Compound	System	Method	Remark	Shortest nonbonded distance from adsorbate O to surface H [Å]
acetylacetone (enol) adsorbed on AlN(10-10), with one NH2 on each top Al and one H on each top N	adsorbed as the whole molecule, 1.08 per square nanometre	r²SCAN+rVV10	at best metastable, as a reacted form is lower in r2SCAN+rVV10	2.48